With r²SCAN, we obtain for TaRu<sub>4</sub>Al<sub>4</sub> (space group Cmmm) a ΔE<sub>f</sub> of -0.8 eV/atom. Calculations on NbBr<sub>3</sub> (space group Pmmn) with r2SCAN+rVV10 yield an average volume per atom of 29 A^3/atom. Calculations on Nb<sub>3</sub>V<sub>5</sub>O<sub>20</sub> (space group P4) with r²SCAN yield an electronic contribution to the dielectric constant from r2SCAN of 5.34. With HSE, we obtain for Y<sub>2</sub>SiTe<sub>4</sub> (space group R-3m) a calculated minimum direct energy gap of 1.50 eV and a calculated energy gap including spin-orbit interaction of 1.29 eV.